When cubic Cs2PtSn12 (Fm-3) is calculated with r2SCAN, the volume is 46.3 Å³ per atom.